Computed values

PBEsol+SOC gives Li2ReBr2Cl4 in No. 2 (remark: not the ground state) a magnetic moment per atom of 0.32 μB per atom.
WC gives Ag3Au2Sn in No. 5 (remark: doubtful: it includes the strain energy of another functional's geometry) an E_mix (ref. Au5Sn and Ag5Sn, both R32) of -30.94 meV atom⁻¹.
DFT (PBEsol) predicts that TiCr5 in No. 12 has an E_form of 0.00 eV/atom.
DFT-LDA gives ZrInSe in No. 129 an average DOS within approximately ±0.2 eV of the Fermi level of 0.509 states/eV per atom.
PET-OMAD-S (machine-learned potential) gives AgPd3Al3 in No. 44 an atomic volume of 14.9 A^3/atom.
HSE06 hybrid DFT gives Ta2NiIrPt2Zn2 in No. 21 an average DOS within approximately ±0.2 eV of the Fermi level of 0.475 states/eV per atom.
MACE-MPA-0 (machine-learned potential) gives Zn8SnGe3O16 in No. 8 an atomic volume of 11.3 A^3/atom.
BEEF-vdW predicts that MgYNO in No. 26 has a lowest zone-center optical phonon frequency (negative if imaginary) of 104.6 1/cm.